Simulation summary

| Compound | Space group | System | Method | Result |
|---|---|---|---|---|
| Mg$_2$Rh$_3$In | P4/mmm | (101) surface plane, 11.9 Å film | DFT-LDA | work function φ 4.12 eV |
| Ti2TaGe | P4/mmm | (110) surface, 4.7 Å film | GGA-PBEsol | γ$_{surf}$ 2.03 J/m2 |